Calculated properties

CuNi2AlTe4 (space group I-4) was studied in DFT-LDA (remark: doubtful: it includes the strain energy of another functional's geometry), where its formation energy equals 0.02 eV per atom.
Within r2SCAN meta-GGA, a (001)-cut slab of Ni4S (about 10 Å thick, with Pd for the outermost Ni) is found to have a density of states within about 0.2 eV of the Fermi level of 0.757 states/eV per atom.
monoclinic PbBa4At4 (space group C2/m) was studied in TM (remark: doubtful), where its hole mass (harmonic mean over directions) equals 0.450 m_e.
Within r2SCAN meta-GGA, hexagonal CrV2B6 (space group P6/mmm) is found to have a net magnetic moment of 0.15 μB per atom.